Computed values

C2H6KO10P2V2 (P-1, no. 2) | DFT-HSE06 | calculated direct band gap 3.51 eV
C12H14Cl2N4Pd2 (P21/c, no. 14) | r2SCAN+rVV10 | average net Bader charge per Pd atom 0.63 e | average net Bader charge per C atom 0.02 e | average net Bader charge per N atom -0.85 e | average net Bader charge per H atom 0.23 e | average net Bader charge per Cl atom -0.68 e
AlHgCsF6 (Imma, no. 74) | DFT-r2SCAN | electric field gradient V_zz at Cs 3.08 ×10²¹ V/m² | EFG asymmetry parameter η at the Cs site 0.62 | magnitude of the Cs quadrupole coupling constant 0.256 MHz | Cs NQR frequency ν_NQR (highest line) 0.053 MHz | electric field gradient V_zz at Al 1.82 ×10²¹ V/m² | EFG asymmetry parameter η at the Al site 0.03
Sc4SbSe2S (P2/m, no. 10) | DFT-r2SCAN | avg. Bader vol. (Sc) 11.6 Å³ | avg. Bader vol. (Sb) 34.9 Å³ | avg. Bader vol. (Se) 30.1 Å³ | avg. Bader vol. (S) 26.6 Å³